Computed values

- cubic antiperovskite Sr₃GeO in Pm3̄m: rev-vdW-DF2 theoretical E_g 0.00 eV
- Hg₂Cd₂Mg₂Te₃S₃ in C2: HSE06 theoretical E_g 1.61 eV
- Ca3AlN3 in P4/mmm, +2% uniaxial strain along [001], other dimensions held: r2SCAN theoretical E_g 0.00 eV
- Ag2ZnBr4 in I-4: HSE06 theoretical E_g 3.36 eV
- TiZrSb in P4/nmm: HSE12s theoretical E_g 0.00 eV
- IrPS in P2₁3, uniaxial strain ∥ [001]: +1.2%: evGW0@r²SCAN theoretical E_g 2.26 eV
- beta-cristobalite SiO2 in I-42d, +2% uniaxial strain along [110]: HSE06 theoretical E_g 7.60 eV; vs experiment: unstrained SiO2 (quartz, P3121): band gap 9.0 eV (approximate)
- HfBaP₂ in R3̄m: HSE06 theoretical E_g 0.00 eV
- Zn₅Mg₂S₇ in R3m: PBEsol+D3(BJ) theoretical E_g 2.49 eV
- Zn₄Mg₂Se₃Te₃ in P3m1: HSE06 theoretical E_g 1.60 eV
- NaKCsSb in P3̄m1, uniaxial strain ∥ [112̄0]: -1.5%: DD-r²SCANH theoretical E_g 1.40 eV
- YbCs₂Cl₄ in I4/mmm, biaxially strained by -0.75% in the (001) plane: r²SCAN50 theoretical E_g 6.91 eV
- Ag₃SbSe₃ in R3c: LAK theoretical E_g 1.28 eV
- L12 InAg₃, applied [001]–[110] shear of +3.38%: PBEsol theoretical E_g 0.00 eV
- ordered MoGe₀.₂₅Sn₀.₇₅ in P6̄m2: HISS+SOC theoretical E_g 0.00 eV
- ZrCs₂F₆ in P3̄m1: r²SCAN+SOC theoretical E_g 7.66 eV